Calculated properties

Task: estimate the RPBE result for Ag at the Σ3(112)[1-10] symmetric tilt GB in fcc Ir (with 1.38 solute atoms per square nanometre) (remark: the same calculation in r2SCAN missed its lab check).
Answer: E_seg at the most stable site (reference: most stable site in bulk Ir, negative = bound) -0.44 eV